Calculations on the reaction O-H* + Ru(chd)(CO)3 → O-Ru(CO)3(chd·H)* (Ru(chd)(CO)3 = tricarbonyl(1,3-cyclohexadiene)ruthenium) at a full inhibitor layer of butylphosphonic acid (bound by BuPO3H2 + OH* → PC4H10O3* + H2O; 3.4 per nm²) on amorphous SiO2 surface with an OH density of 4.1 nm⁻² (1.45 nm² supercell) with HSE06-D3(BJ)//r2SCAN+rVV10 (remark: not checked against measurements; from a constrained structure, not a true saddle; one patch of a glass that a learned potential made; the slab has a lower form) yield a ΔE_TS (vs. separated reactants) of 4.87 eV, an E_a from the adsorbed state of 5.63 eV and a change in transition-state energy on inhibition, inhibited minus uninhibited, most favourable site on each surface of 5.00 eV.

Calculations on the reaction RuCpEt(CO)2 → Ru(C5H5)Et(CO)* + CO* (RuCpEt(CO)2 = dicarbonyl(cyclopentadienyl)(ethyl)ruthenium) at a full inhibitor layer of butanethiol (bound by BuSH → C4H9S* + ½ H2; 5.7 per nm²) on pristine Ru(0001) (1.57 nm² supercell) with optB88-vdW//r2SCAN+rVV10 (remark: not checked against measurements; a structure isn't fully relaxed; a surface atom is drawn up, over an unknown barrier; from a constrained structure, not a true saddle; the inhibitors move aside, over an unknown barrier) yield a ΔE_TS (vs. separated reactants) of 4.74 eV, an E_a from the adsorbed state of 5.24 eV and a change in transition-state energy on inhibition, inhibited minus uninhibited, most favourable site on each surface of 7.30 eV.

Calculations on the reaction N-H* + MoCl5 → N-MoCl4* + HCl at a full inhibitor layer of benzoic acid (bound by PhCOOH + NH2* → C7H5O2* + NH3; 4.3 per nm²) on a-Si3N4 with 4.3 NH2/nm² and 4.3 NH/nm² (1.16 nm² supercell) with r2SCAN+rVV10 (remark: not checked against measurements; a higher saddle may lie on the way; an unconfirmed saddle; its edge-sharing tetrahedra may be unusually reactive; one patch of a glass that a learned potential made; the slab has a lower form) yield a ΔE_TS (vs. separated reactants) of 1.76 eV, an E_a from the adsorbed state of 2.42 eV and a change in transition-state energy on inhibition, inhibited minus uninhibited, most favourable site on each surface of 2.75 eV.